DFT results

formula  system  theory  remark  solute binding energy relative to a substitutional site in bulk Ir, negative if bound [eV]
W impurity at the Σ9 (221)[1-10] symmetric tilt grain boundary in face-centered cubic Ir  substituting for Ir 3.7 Å from the boundary plane, one solute atom per 0.89 nm²  DFT (r2SCAN)  this method missed its lab check  -0.20